crystal	case	functional	remark	result
hydroxylated (0001) surface of α-Al2O3 with a bridging OH density of 15.3 nm⁻²	Si atom (in C4H13N2Si; bonded to H and 2 N, and to O of the surface) of the adsorbed product of the step O-H* + SiH(NMe2)3 → O-SiH(NMe2)2* + HNMe2, coverage = 0.73/nm2	r2SCAN ΔSCF on r2SCAN+rVV10 geometries	its lab check passed, but had no case like this; the product may have lower forms	Si 2p3/2 XPS peak position on a binding-energy scale zeroed at the adsorbate-free surface's vacuum level and calibrated with one measured line 105.76 eV
bare NiSi (010) substrate (Pnma axes, b < a, c)	surface Si atom (bonded to 4 Ni and Si, and to Cl of the adsorbate; 0.1 Å below the adsorbate-free surface's top heavy atom) beside intact adsorbed SiMeCl3, coverage = 0.89/nm2	r2SCAN ΔSCF on r2SCAN+rVV10 geometries	its lab check passed, but had no case like this; the thin slab distorts; the surface is metastable, as it has a lower form; at best metastable, as a reacted form is lower	Si 2p3/2 BE (vs. E_F, one-point calibration to experiment) 99.93 eV; Si 2p3/2 relative binding energy (substrate line set to zero) 0.36 eV; initial-state Si 2p3/2 chemical shift referenced to the substrate signal 0.34 eV; ΔBE_final(Si 2p3/2) vs. substrate peak 0.02 eV
a-SiO2 with OH coverage of 4.1 nm⁻²	Si atom (in C4H11OSi; bonded to O and 2 C, and to O of the surface) of the adsorbed product of the step O-H* + SiMe3(OEt) → O-SiMe2(OEt)* + CH4, coverage = 0.69/nm2	r2SCAN ΔSCF on r2SCAN+rVV10 geometries	its lab check passed, but had no case like this; one small patch, and a learned potential made the glass; the surface is metastable, as it has a lower form; the product may have lower forms	Si 2p3/2 XPS peak position on a binding-energy scale zeroed at the adsorbate-free surface's vacuum level and calibrated with one measured line 107.28 eV; Si 2p3/2 relative binding energy (substrate line set to zero) -1.58 eV; initial-state Si 2p3/2 chemical shift referenced to the substrate signal -1.53 eV; ΔBE_final(Si 2p3/2) vs. substrate peak -0.05 eV
β-Si3N4(0001) with 6.0 NH2 and 6.0 NH per nm²	Si atom (in ClH7HfN3Si; bonded to 2 H, 2 N and Cl) of the adsorbed product of the step Hf-N-H* + SiH2Cl2 → Hf-N-SiH2Cl* + HCl (earlier: HfCl4 binds at N-H and loses Cl as HCl, then NH3 replaces the grafted group's Cl with NH2, releasing HCl (three times)), coverage 0.67 per nm²	r2SCAN ΔSCF on r2SCAN+rVV10 geometries	its lab check passed, but had no case like this; the product may have lower forms	Si 2p3/2 XPS peak position on a binding-energy scale zeroed at the adsorbate-free surface's vacuum level and calibrated with one measured line 104.03 eV; Si 2p3/2 relative binding energy (substrate line set to zero) -0.64 eV; initial-state Si 2p3/2 chemical shift referenced to the substrate signal -1.03 eV; ΔBE_final(Si 2p3/2) vs. substrate peak 0.39 eV
unpassivated silicon (100) in the p(2×2) tilted-dimer structure	surface Si atom (bonded to 3 Si, and to Si of the adsorbate; 0.4 Å below the adsorbate-free surface's top heavy atom) beside reacted SiH2I2 (split into H2ISi (on Si) and I (on Si)), coverage = 0.85/nm2	HSE06 ΔSCF on r2SCAN+rVV10 geometries	its lab check passed, but had no case like this; other products may be lower	Si 2p3/2 XPS peak position on a binding-energy scale zeroed at the adsorbate-free surface's vacuum level and calibrated with one measured line 104.72 eV; Si 2p3/2 relative binding energy (substrate line set to zero) 0.42 eV
pristine surface of amorphous InGaZnO4	Si atom (bonded to 3 H and N; Si-N 1.78 Å) of intact adsorbed trisilylamine, coverage = 0.86/nm2	HSE06 ΔSCF on r2SCAN+rVV10 geometries	its lab check passed, but had no case like this; one small patch, and a learned potential made the glass; at best metastable, as a reacted form is lower	Si 2p3/2 XPS peak position on a binding-energy scale zeroed at the adsorbate-free surface's vacuum level and calibrated with one measured line 106.68 eV
bare (110) face of RuAl	Si atom (in BrSi; bonded to Br, and to 2 Ru of the surface) of reacted SiBr4 (split into BrSi (on Ru), 2 × Br (on Al and Ru) and Br (on Ru)), coverage = 1.00/nm2	r2SCAN ΔSCF on r2SCAN+rVV10 geometries	its lab check passed, but had no case like this; other products may be lower	Si 2p3/2 BE (vs. E_F, one-point calibration to experiment) 99.66 eV
clean Mo(110)	Si atom (in SiH; bonded to H, and to 3 Mo of the surface) of reacted SiH2Cl2 (split into SiH2 (on Mo) and 2 × Cl (on Mo)), coverage = 0.89/nm2	PBEsol ΔSCF on r2SCAN+rVV10 geometries	its lab check passed, but had no case like this; other products may be lower	Si 2p3/2 BE (vs. E_F, one-point calibration to experiment) 99.17 eV